First-principles data

With r2SCAN+rVV10, we obtain for the etch step CH3Cl(g) → CH3 (on 1 Si) + Cl (on 1 Si) (CH3Cl breaking its C-Cl bond) on bare Si(100), with buckled dimers (p(2×2)) (1.18 nm² cell) (remark: not checked against measurements) an adsorption energy before reaction (negative if bound) of -0.68 eV and a reaction energy (from the separated reactants to the product) of -3.30 eV.

Calculations on the etch step (*O)Si(OH)3 + H2O(g) → *OH + Si(OH)4(g) (H2O breaking the last Si-O back bond, with a neighbouring group of the surface as the proton's relay; once the site has reacted with 2 H2O) on a-SiO2 (4.1 OH/nm²) (reaction site: Si, initial bonds to O: 1.61, 1.61, 1.63 and 1.65 Å, bond broken: 1.63 Å, cell area: 1.45 nm²) with RPBE//r2SCAN+rVV10 (remark: not checked against measurements; one patch of a glass that a learned potential made; one site of one small amorphous model; the surface is metastable, as it has a lower form) yield an adsorption energy before reaction (negative if bound) of -0.13 eV, a reaction energy (from the separated reactants to the separated products) of 0.07 eV, a reaction energy (from the separated reactants to the separated products, at the best site found) of -0.08 eV, a reaction energy (from the separated reactants to the adsorbed products, before desorption) of -0.04 eV and a desorption energy of the gaseous product of 0.11 eV.